MoWC [P3m1, No. 156] by WC => DOS near EF (about ±0.2 eV) 0.464 states/eV per atom, ⟨vF⟩ 6.583 10⁵ m/s
PtNi2Sn [Fm-3m] by LDA (VWN) => DOS near EF (about ±0.2 eV) 0.578 states/eV per atom, ⟨vF⟩ 5.804 10⁵ m/s
vanadium mononitride [P6₃/mmc, No. 194], at the lattice parameters of MoN by AM05 => DOS near EF (about ±0.2 eV) 0.419 states/eV per atom
Fe₅Ti₃ [Im-3m, No. 229] by r2SCAN meta-GGA (remark: doubtful) => DOS near EF (about ±0.2 eV) 0.449 states/eV per atom, near-EF spin polarization -24.61 %, maximum site-projected spin moment 2.655 μ_B
FePt [Pm-3m] by r2SCAN meta-GGA (remark: not the ground state) => DOS near EF (about ±0.2 eV) 1.078 states/eV per atom, near-EF spin polarization -73.65 %, maximum site-projected spin moment 3.308 μ_B; vs experiment: FePt (CuAuI type, P4/mmm): ordered moment = 2.8 μB (for Fe, 300 K, ordered, moment parallel to c, neutron diffraction)
CdSnSeTe [R3m, No. 160], at the lattice parameters of SnGeSeTe by DFT-LDA => DOS near EF (about ±0.2 eV) 0.194 states/eV per atom, ⟨vF⟩ 5.410 10⁵ m/s
elemental antimony [P6₃/mmc, No. 194] by DFT-LDA => DOS near EF (about ±0.2 eV) 0.672 states/eV per atom, ⟨vF⟩ 11.05 10⁵ m/s
ordered Hf₁.₅Zr₀.₅CN [I4/mmm, No. 139], ε_biax = -2.25% in the (001) plane by r2SCAN meta-GGA => DOS near EF (about ±0.2 eV) 0.203 states/eV per atom, mean in-plane stress σ∥ (positive = tensile) -16.39 GPa
zincblende Sn₀.₅Ge₀.₅, uniaxially strained by -0.5% along [111] by DFT (PBE) => DOS near EF (about ±0.2 eV) 0.057 states/eV per atom, strain energy Es 0.196 meV/atom, σ (uniaxial, tension positive) -0.387 GPa
ZrNbO₄ [P-4m2, No. 115] by TPSS => DOS near EF (about ±0.2 eV) 0.650 states/eV per atom
CSi₅ [I-4m2, No. 119], sheared by +1.5% between the [100] and [001] axes by DFT (PBE) => DOS near EF (about ±0.2 eV) 0.057 states/eV per atom
Al₄Ni₃Pt [P4/mmm, No. 123], sheared by +3.6% between the [001] and [110] axes by r2SCAN meta-GGA => DOS near EF (about ±0.2 eV) 0.394 states/eV per atom, strain energy Es 5.535 meV/atom, τ_shear 4.152 GPa
CoW₂B₂ [Immm, No. 71], uniaxially strained by +0.5% along [100] by DFT (PBE) => DOS near EF (about ±0.2 eV) 0.479 states/eV per atom
PtRu [P-6m2, No. 187], 4 GPa by r2SCAN meta-GGA => DOS near EF (about ±0.2 eV) 1.315 states/eV per atom, ⟨vF⟩ 3.715 10⁵ m/s
FeMoTi₂ [P2/m, No. 10] by DFT (PBE) => DOS near EF (about ±0.2 eV) 1.135 states/eV per atom, ⟨vF⟩ 3.089 10⁵ m/s, near-EF spin polarization -1.75 %, maximum site-projected spin moment 0.837 μ_B
zirconium monotelluride [P-6m2, No. 187] by DFT (PBE) (remark: doubtful) => DOS near EF (about ±0.2 eV) 0.164 states/eV per atom
GaAuMg [P-62m, No. 189], ε_biax = +1% in the (11-20) plane by DFT-LDA => DOS near EF (about ±0.2 eV) 0.303 states/eV per atom
SnCuO₂, sheet by DFT (PBEsol) => DOS near EF (about ±0.2 eV) 0.219 states/eV per atom
ordered Ga₀.₅Al₀.₅ [Cm, No. 8], sheared by +6.75% between the [001] and [010] axes by rev-vdW-DF2 => DOS near EF (about ±0.2 eV) 0.384 states/eV per atom
InAg₂Lu [Fm-3m, No. 225] by DFT (PBEsol) => DOS near EF (about ±0.2 eV) 0.360 states/eV per atom, ⟨vF⟩ 7.725 10⁵ m/s
Ba2Si3Ge [Imm2], -1.5% uniaxial strain along [010] by optB88-vdW => DOS near EF (about ±0.2 eV) 0.324 states/eV per atom, strain energy Es 1.031 meV/atom, σ (uniaxial, tension positive) -0.825 GPa
Si₂Bi₂O [I4/mmm, No. 139], at the lattice parameters of Si₂Sb₂O by DFT (PBE) => DOS near EF (about ±0.2 eV) 0.320 states/eV per atom
TiCsBr₃ [P6₃/mmc, No. 194] by DFT (PBEsol) => DOS near EF (about ±0.2 eV) 0.575 states/eV per atom, near-EF spin polarization 79.34 %
face-centered cubic zirconium by DFT (PBE) => DOS near EF (about ±0.2 eV) 1.520 states/eV per atom, ⟨vF⟩ 4.773 10⁵ m/s, Drude plasma energy ħω_p averaged over directions 6.556 eV, mean ρ0 × λ over crystal directions 5.909 10⁻¹⁶ Ω m²
CoFeAs₂ [Pmn2₁, No. 31], biaxially strained by +2.4% in the (001) plane, cell otherwise fixed by DFT (PBEsol) (remark: doubtful) => DOS near EF (about ±0.2 eV) 0.411 states/eV per atom, strain energy Es 19.51 meV/atom
Ti4ZnGeC2 [P-6m2], +2% biaxial strain in the (10-10) plane, other dimensions held by DFT (PBEsol) => DOS near EF (about ±0.2 eV) 0.514 states/eV per atom
TiNbGe2Si2 [C2], +0.8% biaxial strain in the (100) plane by r2SCAN meta-GGA => DOS near EF (about ±0.2 eV) 0.284 states/eV per atom
RuTi [Pm-3m, No. 221], 3 GPa by DFT (PBEsol) => DOS near EF (about ±0.2 eV) 0.258 states/eV per atom, ⟨vF⟩ 7.150 10⁵ m/s
Al₃CoIr₄ [P3m1, No. 156] by DFT (PBEsol) => DOS near EF (about ±0.2 eV) 0.629 states/eV per atom, near-EF spin polarization -6.01 %, maximum site-projected spin moment 0.990 μ_B
NbRu [P4/mmm], at 6 GPa by rSCAN => DOS near EF (about ±0.2 eV) 1.092 states/eV per atom, ⟨vF⟩ 4.923 10⁵ m/s
Cu₆Au [R-3m, No. 166], uniaxially strained by -1.5% along [0001] by RPBE => DOS near EF (about ±0.2 eV) 0.301 states/eV per atom
ordered PtSn₀.₅Si₀.₅ [Pmn2₁, No. 31], ε_biax = +2% in the (001) plane by r2SCAN+rVV10 => DOS near EF (about ±0.2 eV) 0.283 states/eV per atom